Simulation summary

Compound & Symmetry & System & Theory & Result \\
\hline
Ag10Te4SeS & C2, monoclinic & P = 4.5 GPa & SOGGA11 & density of electronic states g(E) within roughly 0.4 eV on either side of the Fermi level 0.352 states/eV per atom \\
CoIrTi2 & R-3m, rhombohedral & - & BLYP & density of electronic states g(E) within roughly 0.4 eV on either side of the Fermi level 0.906 states/eV per atom; maximum site-projected spin moment 1.107 μB \\
CrPt12Zn3 & P4/mmm & -1.5% biaxial strain in the (001) plane & HSE & density of electronic states g(E) within roughly 0.4 eV on either side of the Fermi level 0.585 states/eV per atom; near-E_F spin polarization 4.64 %; maximum site-projected spin moment 3.083 μB; strain energy 5.783 meV atom⁻¹; mean in-plane stress (negative in compression) -4.590 GPa \\
HfSc5N5 & C2/m, monoclinic & P = 6 GPa & r²SCAN & density of electronic states g(E) within roughly 0.4 eV on either side of the Fermi level 0.270 states/eV per atom \\